Calculated properties

the reaction AlH3(N(CH3)3)* → AlH3* + N(CH3)3* on Al/Ru-terminated RuAl(110) was studied in harmonic transition-state theory on RPBE//rev-vdW-DF2 (remark: it probably has a faster way to split), where its log10(k1/s⁻¹), forward step, T = 200 °C equals 7.3, its log10(k1/s⁻¹), forward step, T = 300 °C equals 8.5, its log10(k1/s⁻¹), forward step, T = 400 °C equals 9.3, its log10 of the reverse rate coefficient in s⁻¹ per surface site at 300 °C, for unit coverages of the reacting species equals 10.9 and its log10 of the fraction of gas-phase collisions with the surface that lead to reaction at 300 °C equals 0.0.
Within harmonic transition-state theory on rev-vdW-DF2, the reaction HCOOH* → HCOO* + H* on Ru(10-15) precovered with 1.8 (Cp) per nm² (1.69 nm² cell) (remark: this method missed its lab check on clean surfaces' barriers) is found to have a log10(k1/s⁻¹), forward step, T = 200 °C of 12.1, a log10(k1/s⁻¹), forward step, T = 300 °C of 12.4, a log10(k1/s⁻¹), forward step, T = 400 °C of 12.7 and a log10 of the reverse rate coefficient in s⁻¹ per surface site at 300 °C, for unit coverages of the reacting species of -1.9.
Within harmonic transition-state theory on RPBE//rev-vdW-DF2, the decomposition Al(N(CH₃)₂)3(a) → Al(N(CH₃)₂)2(a) + N(CH₃)₂(a) on pre-covered Al/Ni-terminated NiAl(110), 6.1 Cl nm⁻² (simulation cell of 1.64 nm² in the surface plane) (remark: the layer rearranges into a higher form than its reference, and a lower one may exist; the search may have missed a lower arrangement of the layer; may be too fast, as any rise to the separated fragments isn't counted; the reactant is unbound in this method, so this means little) is found to have a log10(k1/s⁻¹), forward step, T = 200 °C of 7.5, a log10(k1/s⁻¹), forward step, T = 300 °C of 8.7 and a log10(k1/s⁻¹), forward step, T = 400 °C of 9.5.
Within harmonic transition-state theory on optB88-vdW//rev-vdW-DF2, the reaction RhCl(PF3)2* + Al* → Rh(PF3)2* + AlCl* on Rh(211) precovered with 5.6 Al per nm² (1.78 nm² cell) (remark: the same calculation in rev-vdW-DF2 missed its lab check on clean surfaces' barriers; an adsorbed state may be short-lived; it may split as it lands; may be too fast, as any rise to the separated fragments isn't counted) is found to have a log10 k_fwd (s⁻¹ per site, unit coverages) at 200 °C of 13.0, a log10 k_fwd (s⁻¹ per site, unit coverages) at 300 °C of 13.0 and a log10 k_fwd (s⁻¹ per site, unit coverages) at 400 °C of 12.9.